an O vacancy with added 2 H near the interface of amorphous SiO2 on amorphous InGaZnO4, 6.4 Å into the amorphous InGaZnO4 from interface 1 by HISS (remark: one site in one model; the passivant doesn't stay bonded at the defect; not checked against measurements) → binding energy (positive if bound) relative to 2 free H atoms (Fermi level at the CBM of amorphous InGaZnO4) 5.03 eV